Simulation summary

Q: What does WC give for ordered Zr$_{0.25}$Ti$_{0.75}$PtPd$_2$ in I4/mmm (remark: doubtful: it includes the strain energy of another functional's geometry)?
A: The energy of mixing ΔE$_{mix}$ (reference states: ZrPtPd$_2$ and TiPtPd$_2$, both in space group P4/mmm) is 4.082 meV per atom.

Q: What does HSE06 give for ordered Zr$_{0.5}$Ti$_{0.5}$PtPd$_2$ in P4/mmm?
A: The energy of mixing ΔE$_{mix}$ (reference states: ZrPtPd$_2$ and TiPtPd$_2$, both in space group P4/mmm) is 4.805 meV per atom.